Computed values

Formula; Space group; System; Theory; Remark; Result
a 5-atom Rh cluster on bare wurtzite ZnO(10-10); -; unreacted with the surface; PBEsol; "the same calculation in r2SCAN+rVV10 missed its lab check; the flat form isn't level"; energy of the heaped or upright form less the flat-lying form 0.01 eV
gas-phase dissociation Hf(NMe2)2(NEtMe) → Hf(NMe2)2 + NEtMe; -; -; ωB97M-V//ωB97X-D3(BJ); not checked against measurements; BDE at 0 K 3.61 eV
SiH₃N(CH₃)₂* → N(CH₃)₂* + SiH₃* step on the Si-terminated ZrSi₂(021) slab (bulk axes ordered c < a < b); -; -; optB88-vdW//rev-vdW-DF2; not checked against measurements; energy change of the surface reaction, each species adsorbed on its own -1.23 eV
SiH₃(NiPr₂)(ads) on TiN(111) with NH termination, one NH on every next nitrogen lattice site; -; molecular adsorption, coverage 1.08 nm⁻²; r2SCAN+rVV10; "not checked against measurements; an idealized termination"; ΔE_ads (negative means binding) -0.65 eV
SiH₂Br* decomposition to SiHBr* + H* on the Si termination of C49-TiSi₂(021) in the a < c < b cell setting; -; -; RPBE//rev-vdW-DF2; the barrier may be too low, as DFT didn't follow the whole path; ETS − EIS, with the adsorbed reactant as initial state 0.56 eV
isolated neutral Ga–Re diatomic system; -; lowest electronic state found, relative to the separated-atom limit; scalar-relativistic r2SCAN; not checked against measurements; "two-body interaction energy at 0.8 Å separation 457.7 eV; two-body interaction energy at 0.9 Å separation 276.2 eV"
PtAl2; Fm-3m; cleavage on the (111) plane, fluorite-type structure, cut between atomic planes 1.70 Å apart, with Al outermost on both sides; r²SCAN; -; "unrelaxed separation energy at an opening displacement of 0.15 Å 0.095 J/m2; unrelaxed separation energy at an opening displacement of 0.3 Å 0.311 J/m2; unrelaxed separation energy at an opening displacement of 0.45 Å 0.577 J/m2; unrelaxed separation energy at an opening displacement of 0.51 Å 0.688 J/m2; unrelaxed separation energy at an opening displacement of 0.6 Å 0.854 J/m2; unrelaxed separation energy at an opening displacement of 0.8 Å 1.207 J/m2"
W(C₂H₅)F₄* dissociation into WF₄* and C₂H₅* on W(110); -; -; r2SCAN+rVV10//rev-vdW-DF2; the same calculation in rev-vdW-DF2 missed its lab check; ETS − EIS, with the adsorbed reactant as initial state 0.21 eV